DFT results

At the r2SCAN+U+rVV10 level, MgNi3F8 [R-3m] shows an E_VBM − E_VBM(opposite spin) of 0.03 eV and an onset of opposite-spin states above the bottom of the conduction band of 0.56 eV.